First-principles data

## Sc3GaAl2N6 in Cm, under uniaxial strain of +1.6% in the [001] direction
SCAN results
electron effective mass m*: 0.81 m_0

## RuO4 in C2/c, at 2 GPa
r²SCAN+D3(BJ) results
electron effective mass m*: 2.52 m_0

## C10H8N2O2Te in P-1
rVV10 results
remark: doubtful
electron effective mass m*: 3.56 m_0

## BaPb2Sc4O9 in R-3m
r2SCAN results
electron effective mass m*: 0.37 m_0

## lanthanum(III) oxide in Pnma, biaxially strained by -0.5% in the (100) plane
PBEsol results
electron effective mass m*: 0.79 m_0

## scheelite zirconium orthogermanate, +6.75% shear deformation between [100] and [001]
PBEsol results
remark: doubtful
electron effective mass m*: 0.88 m_0

## C7H4Cl2O in P21, biaxially strained by -3% in the (001) plane
HSE06+D3 results
electron effective mass m*: 3.40 m_0

## Ca2ScSbO6 in P4/mmm
r2SCAN results
electron effective mass m*: 0.38 m_0

## Tl2PdF3I in Amm2
PBEsol results
electron effective mass m*: 0.66 m_0

## C8O4Se2 in Pnnm
HLE17 results
remark: doubtful
electron effective mass m*: 3.13 m_0

## Lu8O8H7F in R3m, pressure: 20 GPa
r2SCAN results
electron effective mass m*: 0.84 m_0

## diarsenic trioxide in R3m, -3% [1-100] uniaxial strain, lateral dimensions fixed
r²SCAN+D3(BJ) results
electron effective mass m*: 1.23 m_0

## monoclinic tetrathiafulvalene (C6H4S4), biaxially strained by +0.5% in the (001) plane
rVV10 results
remark: doubtful
electron effective mass m*: 1.53 m_0

## Mg2HgZnS4 in Cm
r2SCAN results
electron effective mass m*: 0.19 m_0

## BaAlGeH in P3m1, under uniaxial strain of +1% in the [0001] direction
TASK results
electron effective mass m*: 0.46 m_0

## Pb2Sn6Se7S in Cm, biaxially strained by +2% in the (010) plane
rev-vdW-DF2 results
electron effective mass m*: 0.23 m_0